Simulation summary

| Formula | Symmetry | Case | Functional | K_0 [GPa] |
|---|---|---|---|---|
| TiTaO4 | C2/m | - | CHGNet 0.3.0 (machine-learned potential) | 110 |
| Zr2Ge | P4/nmm | - | r2SCAN meta-GGA | 120 |
| intermetallic HfZnGa | P6_3/mmc | - | PET-OMat-S (machine-learned potential) | 114 |
| intermetallic Co2Pt3Ni2 | I4mm | - | EAM (force field) | 190 |
| intermetallic CuTa2W5 | Pm | - | MACE-MPA-0 (machine-learned potential) | 270 |
| C2H8ClNOPb | P-1 | - | HSE06+D3(BJ) | 7 |
| intermetallic RuAl5Cu2 | P-6m2 | - | PET-OMat-S (machine-learned potential) | 103 |
| CsVN2 (cesium vanadium nitride) | Fd-3m | - | SG4 | 112 |
| Hg1 In1 Sb1 Se1 | R3m | on the lattice of CdInSbSe | SevenNet-l3i5 (machine-learned potential) | 41 |
| AgYTe2 (silver yttrium telluride) | I-42d | - | r2SCAN meta-GGA | 37 |
| Ca3CdO4 (calcium cadmium oxide) | R-3m | - | SevenNet-0 (machine-learned potential) | 110 |
| O8 P2 Pb1 Zr1 | C2/m | - | SevenNet-0 (machine-learned potential) | 58 |